r2SCAN+rVV10 gives cubic Ga<sub>3</sub>Se<sub>4</sub> (space group P-43m, #215) a 4s-projected local density of states at the Fermi level per eV per gallium atom of 0.30, a 4p-projected local density of states at the Fermi level per eV per gallium atom of 0.14 and a 4p-projected local density of states at the Fermi level per eV per selenium atom of 0.21. r2SCAN shifted to the HSE06 gap gives tetragonal Ac<sub>3</sub>Ta<sub>2</sub>N<sub>5</sub>S<sub>2</sub> (space group I4/mmm, #139) a long-wavelength limit of the optical refractive index n<sub>∞</sub> of 2.96, a clamped-ion dielectric permittivity ε(∞) of 8.74, a refractive index at 589 nm of 3.19, a long-wavelength birefringence of 0.313, a 589 nm birefringence of 0.284 and an energy at which direct absorption first reaches 1 per micrometre of 1.34 eV.